[LAK on r²SCAN geometries] amorphous In-Ga-Zn-O (In:Ga:Zn = 3:2:1), O atom (bonded to 3 In and 1 Zn; 3.00 Å from the defect) at an O vacancy holding one H (charge -1; as H on metal; the missing O was bonded to 2 In, 1 Ga and 1 Zn; nearest metals Ga at 1.6 Å, In at 2.1 Å, In at 2.2 Å, Zn at 2.9 Å and Zn at 3.0 Å) (remark: such values missed their lab check; a learned potential made the glass; it may ionize in a larger cell; metals trap two of the electrons, and in HSE06 such forms are almost never as stable as charge +1; the sign means little, as η is near 1): electric quadrupole coupling constant C_Q of the O-17 nucleus = 2.40 MHz